{"formula": "AgBaInP2", "sg": "C2/m, monoclinic", "xc": "r2SCAN+D4", "formation enthalpy [eV atom⁻¹]": -0.59}
{"formula": "BrCl5CsInPb", "sg": "P1, triclinic", "xc": "SevenNet-l3i5 (machine-learned potential)", "formation enthalpy [eV atom⁻¹]": -1.37}
{"formula": "La2Ni2Sn", "sg": "P4/mbm, tetragonal", "xc": "r2SCAN-L", "remark": "doubtful: it includes the strain energy of another functional's geometry", "formation enthalpy [eV atom⁻¹]": -0.54}
{"formula": "CsKS", "sg": "Pnma, orthorhombic", "xc": "r2SCAN", "formation enthalpy [eV atom⁻¹]": -1.27}
{"formula": "InKS", "sg": "Cmcm, orthorhombic", "xc": "PBEsol", "formation enthalpy [eV atom⁻¹]": -0.78}
{"formula": "GeLa2SiZn2", "sg": "C2221, orthorhombic", "xc": "MACE-MPA-0 (machine-learned potential)", "formation enthalpy [eV atom⁻¹]": -0.65}
{"formula": "B3CaCo4GaSr", "sg": "C2, monoclinic", "xc": "PBEsol", "formation enthalpy [eV atom⁻¹]": -0.24}
{"formula": "Al2CNb3", "sg": "P4132, cubic", "xc": "SOGGA", "formation enthalpy [eV atom⁻¹]": -0.52}
{"formula": "ZrTi2Ni4Si4", "sg": "Immm", "xc": "r2SCAN", "formation enthalpy [eV atom⁻¹]": -0.86}
{"formula": "Al2CoTi", "sg": "R3m, rhombohedral", "xc": "MACE-MPA-0 (machine-learned potential)", "formation enthalpy [eV atom⁻¹]": -0.15}
{"formula": "GeSi3W2", "sg": "Amm2, orthorhombic", "xc": "PET-OMAD-S (machine-learned potential)", "formation enthalpy [eV atom⁻¹]": -0.10}
{"formula": "CoSiTa4", "sg": "P4/mcc, tetragonal", "xc": "PBEsol", "formation enthalpy [eV atom⁻¹]": -0.44}
{"formula": "PSe4Y", "sg": "P-1, triclinic", "case": "free-standing 2D crystal, 1 monolayer", "xc": "LDA", "remark": "doubtful: it includes the strain energy of another functional's geometry", "formation enthalpy [eV atom⁻¹]": -0.77}
{"formula": "Cu2Se3Si", "sg": "Cmc21, orthorhombic", "xc": "PET-OMAD-S (machine-learned potential)", "formation enthalpy [eV atom⁻¹]": -0.27}
{"formula": "Ga4Li4S4Se3Te", "sg": "P1, triclinic", "xc": "HSE06", "formation enthalpy [eV atom⁻¹]": -1.05}
{"formula": "GeLa4Ru4Si2Sn", "sg": "I4mm, tetragonal", "xc": "r2SCAN+SOC", "formation enthalpy [eV atom⁻¹]": -0.74}
{"formula": "Cu3Pd5Sn3", "sg": "Cm", "xc": "r2SCAN", "formation enthalpy [eV atom⁻¹]": -0.31}
{"formula": "La4Y4Sc", "sg": "I4/mmm", "xc": "r2SCAN-L", "remark": "doubtful: it includes the strain energy of another functional's geometry", "formation enthalpy [eV atom⁻¹]": 0.05}
{"formula": "Fe4GaGeMn2", "sg": "Amm2, orthorhombic", "xc": "r2SCAN", "remark": "doubtful: it includes the strain energy of another functional's geometry", "formation enthalpy [eV atom⁻¹]": 0.01}
{"formula": "Cd2Zn4STe4Se", "sg": "Cm", "xc": "r2SCAN", "formation enthalpy [eV atom⁻¹]": -0.62}
{"formula": "AlTi2", "sg": "P-62m, hexagonal", "xc": "PET-OMat-S (machine-learned potential)", "formation enthalpy [eV atom⁻¹]": -0.24}
{"formula": "Sc5SiSeS3", "sg": "Cm", "xc": "r2SCAN", "formation enthalpy [eV atom⁻¹]": -1.85}
{"formula": "Hg2InSe", "sg": "C2/m", "xc": "vdW-DF2", "remark": "doubtful: it includes the strain energy of another functional's geometry", "formation enthalpy [eV atom⁻¹]": -0.08}
{"formula": "Cs2Cu2SSe", "sg": "Amm2, orthorhombic", "xc": "HSE06", "formation enthalpy [eV atom⁻¹]": -0.89}
{"formula": "RuTi2W", "sg": "P4/mmm, tetragonal", "xc": "optB88-vdW", "remark": "doubtful: it includes the strain energy of another functional's geometry", "formation enthalpy [eV atom⁻¹]": -0.38}
{"formula": "Cl6Cu2Sn", "sg": "R-3, rhombohedral", "case": "free-standing 2D crystal, 1 monolayer", "xc": "PET-OMat-S+D3(BJ) (machine-learned potential)", "formation enthalpy [eV atom⁻¹]": -0.88}
{"formula": "NiPtY", "sg": "P-62m, hexagonal", "xc": "HSE06", "remark": "doubtful: it includes the strain energy of another functional's geometry", "formation enthalpy [eV atom⁻¹]": -0.86}
{"formula": "F8Ni2SrZn", "sg": "Cmmm, orthorhombic", "xc": "WC", "remark": "doubtful: it includes the strain energy of another functional's geometry", "formation enthalpy [eV atom⁻¹]": -2.37}
{"formula": "CaCuGa2Pt", "sg": "I-4m2, tetragonal", "xc": "vdW-DF-cx", "remark": "doubtful: it includes the strain energy of another functional's geometry", "formation enthalpy [eV atom⁻¹]": -0.54}
{"formula": "BeCdHgTe3", "sg": "Cm, monoclinic", "xc": "WC", "remark": "doubtful: it includes the strain energy of another functional's geometry", "formation enthalpy [eV atom⁻¹]": -0.27}
{"formula": "Cd2In2Si3SnSr8", "sg": "Fmm2, orthorhombic", "xc": "PBEsol", "formation enthalpy [eV atom⁻¹]": -0.42}
{"formula": "BiCs3CuRb2Sb", "sg": "R3m, rhombohedral", "xc": "PET-OMat-S (machine-learned potential)", "formation enthalpy [eV atom⁻¹]": -0.32}